DFT results

According to r2SCAN, the (110) surface of LiAlH4 (P-43m) (8.5 Å film) (remark: doubtful: it includes the strain energy of another functional's geometry) has a surface formation energy of 0.25 J m-2. At the PBEsol level, the (010) surface of cotunnite-type CaH2 (Pnma) (8.9 Å film) (remark: doubtful: it includes the strain energy of another functional's geometry) shows a surface formation energy of 0.75 J m-2.